Computed values

hexagonal La2O2S (space group P-3m1), +3% biaxial strain in the (0001) plane; DFT-r2SCAN; strain energy 18.19 meV per atom; average in-plane normal stress (+ tensile, − compressive) 4.726 GPa
monoclinic CaV₃O₈ (space group P2₁/m); DFT-HSE06; calculated E_g 2.83 eV
TaNi2Al2Ge (space group I4/mmm); HISS+SOC; mean atomic volume 13.1 Å3/atom
monoclinic FeMnO₃ (space group P2₁/m), at 4 GPa; DFT-HSE06; calculated E_g 0.54 eV